{"compound": "Zr2TiSnTe8", "space_group": "P2/m", "system": "sheet, 1 layer", "method": "TM", "work function [eV]": 5.1}
{"compound": "V2GaC", "space_group": "R-3m", "system": "(11-20) surface plane, 4.4 Å film", "method": "r²SCAN", "work function [eV]": 4.2}
{"compound": "PtSeTe", "space_group": "P-3m1", "system": "two-dimensional crystal, 2 layers", "method": "rev-vdW-DF2", "work function [eV]": 5.3}
{"compound": "TaW4Mo4", "system": "(100) film, about 10 Å thick (on the ordered crystal's own axes), with Ti for the outermost Mo", "method": "HSE06", "work function [eV]": 3.7}